{"formula": "InGaAl4As6", "sg": "P3m1", "xc": "DFT (PBEsol)", "crystallographic density Dx [g/cm³]": 4.333, "⟨dNN⟩ [angstrom]": 2.466, "cell parameter a [angstrom]": 4.061, "c [angstrom]": 19.91, "average distance from the As site to its 4 nearest neighbors [angstrom]": 2.489}
{"formula": "Zn4SSeTe2", "sg": "P3m1", "xc": "HSE06@PBE", "computed bandgap [eV]": 1.12}